Computed values

When W3SnS3Se5 in P3m1 is calculated with GFN1-xTB (tight binding) (remark: doubtful: it relaxed to a cell whose proportions differ from the given one's by over 8%; without LO-TO splitting), the top optical phonon is 407 cm⁻¹. When LiFeHf2O6 in Amm2 is calculated with CHGNet 0.3.0 (machine-learned potential) (remark: not the ground state; without LO-TO splitting), the top optical phonon is 841 cm⁻¹. We ran SevenNet-0 (machine-learned potential) on CaZrO2F2 in R3m (remark: without LO-TO splitting) and found that its top optical phonon is 658 cm⁻¹. When Ge3Si in P-4m2 (uniaxial [100] strain of -0.75%) is calculated with Tersoff (force field) (remark: without LO-TO splitting), the top optical phonon is 435 cm⁻¹.